Simulation summary

Within r²SCAN+rVV10 with HSE06 band edges, Pt3Sn(111) on InTaO4(010) (wolframite structure) is found to have an n-type Schottky barrier height of 2.22 eV.